{"compound": "m-phase HfO₂(001) on an amorphous SiO₂ layer", "system": "O atom (bonded to 1 Si at 1.61 Å and 2 Hf at 2.26 to 2.29 Å; 4.7 Å from the defect's centre; 0.2 Å into the monoclinic HfO2 from the interface) at an O vacancy with 2 La in place of 2 Hf beside it (charge 0; 0.9 Å into the monoclinic HfO2 from the interface) in a stack", "method": "PBEsol ΔSCF on HSE06 geometries", "remark": "atoms' shifts narrowly missed their lab check; one small model of the interface; includes a wider rearrangement of the stack", "O 1s core-level shift relative to the mean binding energy inside the defect-free monoclinic HfO₂ [eV]": 0.57, "initial-state O 1s binding-energy shift with respect to the mean peak position inside the monoclinic HfO₂ without the defect [eV]": -0.09, "screening part of the O 1s XPS chemical shift, measured from the mean line position within the monoclinic HfO₂ with the defect absent [eV]": 0.66}
{"compound": "amorphous 1:1:2 indium-gallium-zinc oxide", "system": "O atom (neighbours Zn at 1.88 Å (which has 4 O), In at 2.13 Å (5 O), In at 2.26 Å (6 O), In at 2.48 Å (6 O)), pristine, quenched model 2", "method": "LAK ΔSCF on r2SCAN geometries", "remark": "not checked against measurements; a learned potential made the glass", "EB(O 1s) − ⟨EB(O 1s, defect-free film)⟩ [eV]": -0.46}
{"compound": "amorphous InGaZnO4 (cooled at 270 K/ps)", "system": "O atom (neighbours Ga at 1.82 Å (which has 4 O), In at 2.10 Å (5 O), In at 2.25 Å (6 O); 2.72 Å from the defect) at interstitial H (charge -1; as H on metal; nearest metals In at 1.8 Å, In at 1.9 Å, In at 2.6 Å, Zn at 3.2 Å and In at 3.6 Å)", "method": "HSE06 ΔSCF on r2SCAN geometries", "remark": "not checked against measurements; a learned potential made the glass; usually not the lowest form at this charge; without the cell's charged background, about 0.2 eV higher per unit of positive charge", "EB(O 1s) − ⟨EB(O 1s, defect-free film)⟩ [eV]": -0.03}
{"compound": "monoclinic ordered Hf₀.₅Zr₀.₅O₂", "space_group": "Pc", "system": "(V_O–Al_Zr) defect complex, polar orthorhombic phase, Hf and Zr in alternate (001) planes, charge -1, on the O site with 2 Hf at 2.12 to 2.24 Å and 2 Zr at 2.15 to 2.26 Å, atom: O with 1 Al at 1.94 Å, 2 Hf at 2.05 to 2.24 Å and 1 Zr at 2.59 Å, 1.9 Å from the defect", "method": "r2SCAN ΔSCF", "remark": "such values missed their lab check", "O 1s binding energy shift with respect to the corresponding site in the pristine bulk [eV]": -0.52, "O 1s core-level shift with respect to the site-averaged pristine bulk value [eV]": -0.31, "initial-state O 1s binding-energy shift with respect to the corresponding site in the pristine crystal [eV]": -0.56, "final-state contribution to the O 1s core-level shift relative to the same site in the perfect crystal [eV]": 0.04}
{"compound": "amorphous indium-gallium oxide (1:1 In:Ga)", "system": "random atom, pristine", "method": "r2SCAN ΔSCF", "remark": "not checked against measurements; a learned potential made the glass", "mean O 1s binding energy of 32 sites minus that of all O atoms in the defect-free film [eV]": 0.05, "lowest O 1s core-level shift among 32 sites, relative to the mean O 1s binding energy of the defect-free film [eV]": -0.88, "O 1s core-level shift (CLS) from the mean O 1s BE of the defect-free film, maximum across 32 sites [eV]": 1.05, "1σ spread of the O 1s core-level binding-energy shift over 32 sites [eV]": 0.47, "O 1s core-level binding energy shift relative to the O average in the defect-free film, averaged over the 7 sites bonded to 2 In and 1 Ga [eV]": -0.37, "O 1s core-level binding energy shift relative to the O average in the defect-free film, averaged over the 6 sites bonded to 2 In and 2 Ga [eV]": 0.43}
{"compound": "m-HfO₂(010) with TiN(001) top and bottom electrodes and 7.5 additional O atoms per nm²", "system": "O atom (bonded to 1 Ti at 1.96 Å and 2 Hf at 2.14 to 2.17 Å; 2.8 Å from the defect's centre; 1.9 Å into the monoclinic HfO2(010) from the electrode's outer plane) at an N vacancy (in the electrode's outer plane) in a stack", "method": "r2SCAN ΔSCF", "remark": "atoms' shifts narrowly missed their lab check; one small model of the interface; includes a wider rearrangement of the stack; atoms move off their sites", "EB(O 1s, with defect) − EB(O 1s, same atom without defect) [eV]": 0.66}
{"compound": "overlayer of Al₂O₃ on (001)-oriented In₀.₅Ga₀.₅As terminated by cations", "system": "O atom (bonded to 3 Al at 1.79 to 1.81 Å; 2.5 Å from the defect's centre; 2.6 Å into the amorphous Al2O3 from the interface) at an O vacancy (charge +2; 3.3 Å into the amorphous Al2O3 from the interface) in a stack", "method": "r2SCAN ΔSCF on HSE06 geometries", "remark": "atoms' shifts narrowly missed their lab check; one small model of the interface; the alloy is an ordered stand-in", "O 1s CLS vs. mean BE inside defect-free a-Al₂O₃ [eV]": 1.27}
{"compound": "(0001)-oriented wurtzite-phase ZnO, surface-hydroxylated to 5.6 bridging OH groups/nm²", "system": "surface O atom (bonded to 4 Zn; 2.1 Å below the surface's top heavy atom; one of 6 alike)", "method": "r2SCAN ΔSCF on r2SCAN+rVV10 geometries", "remark": "the slab has an unscreened polarization field; the slab's own field lowers the top's lines by roughly 0.2 eV against the substrate's", "O 1s binding energy shift relative to the substrate peak [eV]": -0.22, "O 1s initial-state shift vs. the substrate line [eV]": -0.41}
{"compound": "Cu2O", "space_group": "Pn-3m", "system": "N on O's site next to interstitial H, charge 0, atom: O with 4 Cu at 1.83 to 1.87 Å, 3.3 Å from the defect", "method": "HSE06 ΔSCF on r2SCAN geometries", "remark": "such values missed their lab check", "O 1s core-level shift (CLS) referenced to the ideal bulk crystal [eV]": -0.14}
{"compound": "glassy In₂O₃", "system": "O atom (of a hydroxyl; neighbours In at 2.19 Å (which has 5 O), In at 2.25 Å (5 O), In at 2.54 Å (6 O); H at 0.978 Å; 0.98 Å from the defect) at interstitial H (charge +1; as a hydroxyl; nearest metals In at 2.6 Å, In at 2.6 Å, In at 2.6 Å, In at 3.1 Å and In at 3.5 Å)", "method": "HSE06 ΔSCF on r2SCAN geometries", "remark": "a learned potential made the glass; without the cell's charged background, about 0.2 eV higher per unit of positive charge", "EB(O 1s) − ⟨EB(O 1s, defect-free film)⟩ [eV]": 1.80}
{"compound": "amorphous 1:3:2 indium-gallium-zinc oxide", "system": "O atom (neighbours Zn at 1.91 Å (which has 4 O), Zn at 1.93 Å (4 O), Zn at 2.01 Å (4 O), Ga at 2.23 Å (5 O)), pristine, quenched model 5", "method": "r2SCAN ΔSCF", "remark": "not checked against measurements; a learned potential made the glass", "EB(O 1s) − ⟨EB(O 1s, defect-free film)⟩ [eV]": -0.50}
{"compound": "hydroxylated (0001) surface of α-Al₂O₃ with a bridging OH density of 15.3 nm⁻²", "system": "O atom (in C2H6AlO3; bonded to 2 O) of the adsorbed product of the step O-AlMe2* + O3 → O-AlMe(OOOMe)* (earlier: AlMe3 monomer binds at O-H and loses Me as CH4), coverage = 0.73/nm2", "method": "HSE06 ΔSCF on r2SCAN+rVV10 geometries", "remark": "not checked against measurements; the product may have lower forms; less sure, as electrons probably drifted into a level that the hole pulls down", "core-level O 1s binding-energy shift (relative to O bonded to 2 O in gaseous O3) [eV]": -8.91}
{"compound": "layer of (100)-oriented o-Hf₀.₅Zr₀.₅O₂ with an amorphous SiO₂ underlayer", "system": "O atom (bonded to 1 Si at 1.65 Å, 1 Hf at 2.22 Å and 1 Zr at 2.30 Å; 3.8 Å from the defect's centre; at the interface) at an O vacancy (charge +2; 0.4 Å into the orthorhombic Hf0.5Zr0.5O2 from the interface) in a stack", "method": "HSE06 ΔSCF", "remark": "atoms' shifts narrowly missed their lab check; one small model of the interface; the alloy is an ordered stand-in; atoms move off their sites", "core-level O 1s binding-energy shift (relative to the mean line inside the orthorhombic Hf0.5Zr0.5O2 without the defect) [eV]": 0.77}
{"compound": "HfO2/SiO2 on Si(001) (model 2)", "system": "O atom (bonded to 3 Hf at 2.00 to 2.13 Å; 4.0 Å into the amorphous HfO2 from the SiO2/HfO2 interface nearest the channel's upper face) in a stack", "method": "r2SCAN ΔSCF on HSE06 geometries", "remark": "atoms' shifts narrowly missed their lab check; one small model of the interface; includes this model's interface dipole", "shift in oxygen 1s binding energy from the average for atoms inside the amorphous SiO₂ layer atop the channel [eV]": -1.48}
{"compound": "amorphous indium-zinc oxide (1:3 In:Zn)", "system": "O atom (neighbours Zn at 1.94 Å (which has 5 O), Zn at 1.99 Å (4 O), Zn at 2.00 Å (4 O), Zn at 2.01 Å (4 O)), pristine, quenched model 3", "method": "HSE06 ΔSCF on r2SCAN geometries", "remark": "not checked against measurements; a learned potential made the glass", "EB(O 1s) − ⟨EB(O 1s, defect-free film)⟩ [eV]": 0.39}
{"compound": "amorphous indium-gallium oxide (1:5 In:Ga)", "system": "O atom (neighbours Ga at 1.86 Å (which has 5 O), Ga at 1.87 Å (4 O), Ga at 1.90 Å (5 O); 3.82 Å from the defect) at an O vacancy (charge 0; the missing O was bonded to 3 Ga; nearest metals Ga at 1.5 Å, Ga at 1.8 Å, Ga at 2.1 Å, Ga at 3.2 Å and Ga at 3.5 Å)", "method": "LAK ΔSCF on r2SCAN geometries", "remark": "not checked against measurements; a learned potential made the glass", "EB(O 1s) − ⟨EB(O 1s, defect-free film)⟩ [eV]": 0.57}